| Formula | Symmetry | System | Functional | Volume [Å³ per atom] |
|---|---|---|---|---|
| NaZnSeH | R-3m | - | GGA-PBEsol | 17.9 |
| Ni$_{4}$Ru$_{3}$FeTa$_{4}$Mg$_{4}$ | P-43m | - | r2SCAN meta-GGA | 14.3 |
| Ga$_{3}$AlPt$_{4}$Mg$_{2}$ | C2/c | - | PET-OMAD-S (machine-learned potential) | 16.6 |
| GaPtTi$_{4}$ | I422 | +2.4% biaxial strain in the (110) plane | r2SCAN meta-GGA | 16.9 |